First-principles data

[DFT-r2SCAN] K2SnO3 (Pnma): rigidity modulus = 24.5 GPa, Young modulus = 63.6 GPa, Poisson ratio (ν) = 0.30, density ρ = 3.88 g/cm^3, B = 50.5 GPa, universal anisotropy = 1.5; vs experiment: density 3.83 g/cm³ (X-ray density, X-ray diffraction)